Calculated properties

gaseous MgH(NEt2), name: (diethylamido)hydridomagnesium by G0W0@ωB97X-D3(BJ)//ωB97X-D3(BJ) (remark: not checked against measurements) => binding energy of occupied level 14 (counted from the highest, with levels of like energy grouped) 20.2 eV, binding energy of occupied level 15 (counted from the highest, with levels of like energy grouped) 22.8 eV, binding energy of occupied level 16 (counted from the highest, with levels of like energy grouped) 24.5 eV, binding energy of occupied level 17 (counted from the highest, with levels of like energy grouped) 26.9 eV
gaseous ZnMe(NMe2), name: (dimethylamido)(methyl)zinc by G0W0@ωB97X-D3(BJ)//ωB97X-D3(BJ) (remark: not checked against measurements) => binding energy of occupied level 14 (counted from the highest, with levels of like energy grouped) 21.8 eV, binding energy of occupied level 15 (counted from the highest, with levels of like energy grouped) 22.5 eV, binding energy of occupied level 16 (counted from the highest, with levels of like energy grouped) 26.9 eV